Simulation summary

Within LDA, La₄SnPbO₁₀ (#10) (remark: doubtful: it includes the strain energy of another functional's geometry) is found to have a mixing enthalpy with respect to Pbam La₂SnO₅ and Pbam La₂PbO₅ of 1.689 meV per atom.